Simulation summary

According to MACE-MPA-0 (machine-learned potential), Ta₂TiSi₃C₆ (space group #156) (applied [0001]–[11-20] shear of +3.6%) (remark: without LO-TO splitting) has a highest optical phonon frequency at Γ of 693 cm⁻¹.

At the PET-OMat-S (machine-learned potential) level, TlCu2InCl6 (space group R-3) (at 4 GPa) (remark: without LO-TO splitting) shows a highest optical phonon frequency at Γ of 298 cm⁻¹.

At the optB88-vdW level, SOCl₂ (space group #11) (remark: doubtful: it relaxed to a cell whose proportions differ from the given one's by over 8%; without LO-TO splitting) shows a highest optical phonon frequency at Γ of 1145 cm⁻¹.

According to PBEsol, BaCaCdP₂ (barium calcium cadmium phosphide) (space group #36) (remark: without LO-TO splitting) has a highest optical phonon frequency at Γ of 272 cm⁻¹.

At the PBEsol level, CdZn₂Se₃ (cadmium zinc selenide) (space group #44) (P = 4 GPa) (remark: without LO-TO splitting) shows a highest optical phonon frequency at Γ of 244 cm⁻¹.

According to MACE-MPA-0 (machine-learned potential), intermetallic Pt₃In (space group #139) (remark: without LO-TO splitting) has a highest optical phonon frequency at Γ of 161 cm⁻¹.

According to r2SCAN, K₂HfBrI₅ (space group #107) (remark: without LO-TO splitting) has a highest optical phonon frequency at Γ of 197 cm⁻¹.

At the HSE06+D3(BJ) level, MgTl₂Se₄ (magnesium thallium selenide) (space group #166) (remark: without LO-TO splitting) shows a highest optical phonon frequency at Γ of 268 cm⁻¹.

At the PBEsol level, intermetallic V₅Ag (space group #65) (remark: without LO-TO splitting) shows a highest optical phonon frequency at Γ of 297 cm⁻¹.

At the r2SCAN+D4 level, LiCa₂AgCl₆ (lithium calcium silver chloride) (space group #146) (remark: without LO-TO splitting) shows a highest optical phonon frequency at Γ of 255 cm⁻¹.

According to PET-MAD-S 1.6 (machine-learned potential), GaVO₄ (gallium vanadium oxide) (space group #82) (remark: without LO-TO splitting) has a highest optical phonon frequency at Γ of 970 cm⁻¹.

At the PET-OMat-S+D3(BJ) (machine-learned potential) level, cuprite Cu₂O (remark: without LO-TO splitting) shows a highest optical phonon frequency at Γ of 660 cm⁻¹. In experiments on it, the highest zone-centre phonon is 79 meV (Γ4- (Γ15-) mode).

According to PBEsol, ordered CdS₀.₅Te₀.₅ (space group #31) (P = 1 GPa) (remark: without LO-TO splitting) has a highest optical phonon frequency at Γ of 277 cm⁻¹.

According to HSE06, TaVSi₂As₂ (space group #99) (remark: without LO-TO splitting) has a highest optical phonon frequency at Γ of 461 cm⁻¹.

At the r2SCAN level, Sr₂Au₃Ge (strontium gold germanide) (space group #166) (remark: without LO-TO splitting) shows a highest optical phonon frequency at Γ of 148 cm⁻¹.

At the r2SCAN level, intermetallic FePt₂Rh (space group #119) (P = 4 GPa) (remark: without LO-TO splitting) shows a highest optical phonon frequency at Γ of 199 cm⁻¹.

According to HSE06, Ca₂RuNiGe₂ (calcium ruthenium nickel germanide) (space group #115) (remark: without LO-TO splitting) has a highest optical phonon frequency at Γ of 265 cm⁻¹.

According to PBEsol, Cs₂CaCd₂Se₄ (cesium calcium cadmium selenide) (space group #12) (biaxial ε_∥ = -1%, (010) plane) (remark: without LO-TO splitting) has a highest optical phonon frequency at Γ of 214 cm⁻¹.

According to rev-vdW-DF2, TiSi2-type RuAl₂ (biaxial ε_∥ = -1%, (100) plane) (remark: without LO-TO splitting) has a highest optical phonon frequency at Γ of 466 cm⁻¹.

At the r2SCAN level, Hg4LaCd (space group P4/mmm) (on the lattice of Mg4LaCd) (remark: without LO-TO splitting) shows a highest optical phonon frequency at Γ of 104 cm⁻¹.

At the PBEsol level, ordered CaAuAs₀.₅P₀.₅ (space group #156) (remark: without LO-TO splitting) shows a highest optical phonon frequency at Γ of 230 cm⁻¹.

According to r2SCAN, β-BeO (remark: without LO-TO splitting) has a highest optical phonon frequency at Γ of 989 cm⁻¹. In experiments on BeO (bromellite, P63mc), the highest zone-centre phonon is 1097 cm⁻¹ (Raman).

According to PET-OMat-S (machine-learned potential), ZrMo3B4 (space group Pmm2) (remark: without LO-TO splitting) has a highest optical phonon frequency at Γ of 722 cm⁻¹.

According to r2SCAN+D3(BJ), InGa₅Se₅S (space group #8) (remark: without LO-TO splitting) has a highest optical phonon frequency at Γ of 331 cm⁻¹.